DFT results

At the optB86b-vdW on r²SCAN geometries level, a gallium substitutional on carbon in tungsten monocarbide (P-6m2) (chemical-potential range limited by precipitation of the pure elements or by vacancies forming spontaneously, without other compounds as competing phases) (remark: not checked against measurements) shows a defect formation energy of dissolved Ga, W-rich chemical potentials, bulk Ga reference of 5.33 eV and a defect formation energy of dissolved Ga, C-rich chemical potentials, bulk Ga reference of 5.82 eV.
At the PBEsol on rescaled r²SCAN geometries level, F trapped at a vacancy of B in HfB2 (P6/mmm) (F next to 3 Hf and 4 B, including the vacancy's formation, F taken from HF with release of H2, removed B referred to the pure element) (remark: not checked against measurements) shows a solution energy E_sol excluding zero-point energy of 5.90 eV and a zero-point-corrected dissolution energy (zero-point term from r²SCAN) of 5.88 eV.
According to PBEsol on r²SCAN geometries, a calcium substitutional on tungsten in tungsten hemicarbide (P-31m) (remark: not checked against measurements) has a heat of solution of calcium (references: bulk Ca and bulk W) of 1.20 eV.
According to optB86b-vdW on r²SCAN geometries, a hafnium substitutional on ruthenium in Ru2Al3 (I4/mmm) (chemical-potential range limited by precipitation of the pure elements or by vacancies forming spontaneously, without other compounds as competing phases) (remark: not checked against measurements) has a defect formation energy of dissolved Hf, Ru-rich chemical potentials, bulk Hf reference of 1.38 eV and a defect formation energy of dissolved Hf, Al-rich chemical potentials, bulk Hf reference of -0.29 eV.
According to DD-PBE0 on r²SCAN geometries, an additional silver atom in the amorphous GeSe matrix (charge state -1, EF at midgap, averaged over the lowest-energy site of each cell) (remark: not checked against measurements; a learned potential made the glass) has an E_sol vs. isolated Ag atom of -2.39 eV.
At the r²SCAN level, a single extra Rh atom in B- and P-containing silicate glass (BPSG) with 3 B and 2 P per 14 Si (charge 0 e, most stable site in each amorphous cell, cell-averaged) (remark: not checked against measurements; the glass is a bond-switching model) shows an E_sol (ref. bulk Rh) of 3.30 eV and an E_sol vs. isolated Rh atom of -2.11 eV.
At the optB86b-vdW on r²SCAN geometries level, Bi on Nb's site in Nb (Im-3m) (remark: not checked against measurements) shows a solution energy of Bi relative to bulk Bi of 0.05 eV.
At the RPBE on r²SCAN geometries level, a manganese substitutional on nickel in dinickel silicide (Pnma) (lowest-energy inequivalent site) (remark: not checked against measurements) shows a heat of solution of manganese (references: bulk Mn and bulk Ni) of 0.58 eV.
At the PBEsol on r²SCAN geometries level, interstitial Ge in ZrN (Fm-3m) (remark: not checked against measurements; it pushes an atom of N off its site) shows a solution energy of Ge relative to bulk Ge of 8.19 eV.
At the r²SCAN level, a tantalum substitutional on iridium in iridium monosilicide (Pnma) (chemical-potential range limited by precipitation of the pure elements or by vacancies forming spontaneously, without other compounds as competing phases) (remark: not checked against measurements) shows a defect formation energy of dissolved Ta, Ir-rich chemical potentials, bulk Ta reference of 0.83 eV and a defect formation energy of dissolved Ta, Si-rich chemical potentials, bulk Ta reference of -0.63 eV.
According to RPBE on r²SCAN geometries, a gold substitutional on niobium in niobium disilicide (P6_222) (remark: not checked against measurements) has a heat of solution of gold (references: bulk Au and bulk Nb) of 3.43 eV.
At the r²SCAN level, a magnesium substitutional on hafnium in hafnium(III) nitride (Fm-3m) (remark: not checked against measurements) shows a heat of solution of magnesium (references: bulk Mg and bulk Hf) of 0.58 eV.
At the optB86b-vdW on r²SCAN geometries level, a lithium substitutional on titanium in titanium monosilicide (Pnma) (chemical-potential range limited by precipitation of the pure elements or by vacancies forming spontaneously, without other compounds as competing phases) (remark: not checked against measurements) shows a defect formation energy of dissolved Li, Ti-rich chemical potentials, bulk Li reference of 2.00 eV and a defect formation energy of dissolved Li, Si-rich chemical potentials, bulk Li reference of 0.45 eV.
According to optB86b-vdW on r²SCAN geometries, a gold substitutional on osmium in OsAl (Pm-3m) (remark: not checked against measurements) has a heat of solution of gold (references: bulk Au and bulk Os) of -0.26 eV.
According to r²SCAN+rVV10 on rescaled r²SCAN geometries, carbon trapped by the vanadium vacancy in vanadium disilicide (P6_222) (4 Si and 1 V around C, counting the energy to form the vacancy, diamond as the C source, removed V placed in a pure V reservoir) (remark: not checked against measurements) has a solution energy E_sol excluding zero-point energy of 5.21 eV.
According to r²SCAN, a platinum substitutional on niobium in Nb4N3 (I4/mmm) (most favorable crystallographically distinct site, rich conditions limited only by the pure elements or spontaneous vacancies, no other intermetallics or compounds included) (remark: not checked against measurements) has a defect formation energy of dissolved Pt, Nb-rich chemical potentials, bulk Pt reference of 2.73 eV and a defect formation energy of dissolved Pt, N-rich chemical potentials, bulk Pt reference of 1.10 eV.
According to optB86b-vdW on r²SCAN geometries, a lithium substitutional on titanium in RuTi (Pm-3m) (remark: not checked against measurements; may not be converged with the cell's size) has a heat of solution of lithium (references: bulk Li and bulk Ti) of 1.38 eV.
At the RPBE on r²SCAN geometries level, interstitial vanadium in Ta4N5 (I4/m) (remark: not checked against measurements) shows a solution energy of V relative to bulk V of 0.54 eV.
According to RPBE on r²SCAN geometries, a hafnium substitutional on niobium in niobium diboride (P6/mmm) (remark: not checked against measurements) has a heat of solution of hafnium (references: bulk Hf and bulk Nb) of -0.76 eV.
At the PBEsol on r²SCAN geometries level, an additional gallium atom in the amorphous La2Si2O7 matrix (charge state +1, EF at midgap, averaged over the lowest-energy site of each cell) (remark: not checked against measurements; a learned potential made the glass) shows an E_sol (ref. bulk Ga) of 0.41 eV and an E_sol vs. isolated Ga atom of -2.65 eV.
According to r²SCAN, interstitial Br in Cu (Fm-3m) (most stable site, Br next to 6 Cu, host Cu displaced off the lattice sites, Br taken from Br2 gas) (remark: not checked against measurements; the small cell strains the interstitial, raising its energy) has a solution energy E_sol excluding zero-point energy of 5.48 eV and an E_sol (with ZPE) of 5.51 eV.
At the optB86b-vdW on r²SCAN geometries level, a molybdenum substitutional on gold in gold dialuminide (Fm-3m) (chemical-potential range limited by precipitation of the pure elements or by vacancies forming spontaneously, without other compounds as competing phases) (remark: not checked against measurements) shows a defect formation energy of dissolved Mo, Au-rich chemical potentials, bulk Mo reference of 2.92 eV and a defect formation energy of dissolved Mo, Al-rich chemical potentials, bulk Mo reference of 1.59 eV.
At the r²SCAN level, a tungsten substitutional on nickel in Ni2Al3 (P-3m1) (chemical-potential range limited by precipitation of the pure elements or by vacancies forming spontaneously, without other compounds as competing phases) (remark: not checked against measurements) shows a defect formation energy of dissolved W, Ni-rich chemical potentials, bulk W reference of 3.93 eV and a defect formation energy of dissolved W, Al-rich chemical potentials, bulk W reference of 2.33 eV.
According to optB86b-vdW on r²SCAN geometries, a gallium substitutional on tungsten in tungsten mononitride (Pm-3m) (chemical-potential range limited by precipitation of the pure elements or by vacancies forming spontaneously, without other compounds as competing phases) (remark: not checked against measurements) has a defect formation energy of dissolved Ga, W-rich chemical potentials, bulk Ga reference of 2.75 eV and a defect formation energy of dissolved Ga, N-rich chemical potentials, bulk Ga reference of 1.66 eV.
At the r²SCAN level, an extra W atom in organosilicate glass (SiCOH) with CH2 as a quarter of its bridges (charge state +2, EF at midgap, averaged over the lowest-energy site of each cell) (remark: not checked against measurements; the glass is a bond-switching model) shows an E_sol (ref. bulk W) of 7.74 eV and an E_sol vs. isolated W atom of -0.19 eV.
At the RPBE on r²SCAN geometries level, a lanthanum substitutional on molybdenum in moly disilicide (I4/mmm) (remark: not checked against measurements; may not be converged with the cell's size) shows a heat of solution of lanthanum (references: bulk La and bulk Mo) of 6.40 eV.
At the optB86b-vdW on r²SCAN geometries level, an aluminum substitutional on carbon in hafnium(IV) carbide (Fm-3m) (chemical-potential range limited by precipitation of the pure elements or by vacancies forming spontaneously, without other compounds as competing phases) (remark: not checked against measurements) shows a defect formation energy of dissolved Al, Hf-rich chemical potentials, bulk Al reference of 3.48 eV and a defect formation energy of dissolved Al, C-rich chemical potentials, bulk Al reference of 4.90 eV.
At the PBEsol on r²SCAN geometries level, an additional zirconium atom in the amorphous Ta40W35Si25 matrix (inserted into the largest voids, then relaxed, average over sites) (remark: not checked against measurements; a learned potential made the glass; the glass settled further at some sites) shows an E_sol (ref. bulk Zr) of 1.20 eV.
At the RPBE on r²SCAN geometries level, an indium substitutional on niobium in niobium trialuminide (I4/mmm) (chemical-potential range limited by precipitation of the pure elements or by vacancies forming spontaneously, without other compounds as competing phases) (remark: not checked against measurements) shows a defect formation energy of dissolved In, Nb-rich chemical potentials, bulk In reference of 4.01 eV and a defect formation energy of dissolved In, Al-rich chemical potentials, bulk In reference of 2.34 eV.
At the r²SCAN level, interstitial tantalum in divanadium nitride (P-31m) (remark: not checked against measurements; it pushes an atom of V off its site) shows a solution energy of Ta relative to bulk Ta of 5.66 eV.
According to PBE0-D3(BJ) on r²SCAN+rVV10 geometries, one triplet O2 molecule in glassy SiO_x at x = 1.5 (Si44O66 structural model) (lowest-energy site in one cell, centered 2.83 Å from the nearest atom of the pristine glass, shortest O–O contact 2.88 Å) (remark: not checked against measurements; the glass is a bond-switching model; the search can miss sites where the gas takes an electron or reacts) has a solution energy E_sol (gas-phase reference, negative = bound) of -0.18 eV.
At the r²SCAN level, an additional ruthenium atom in the amorphous WO3 matrix (charge 0 e, most stable site in each amorphous cell, cell-averaged) (remark: not checked against measurements; a learned potential made the glass; charge or spin leaves the guest in some cells; the glass settled further in some cells) shows an E_sol (ref. bulk Ru) of 1.65 eV and an E_sol vs. isolated Ru atom of -4.62 eV.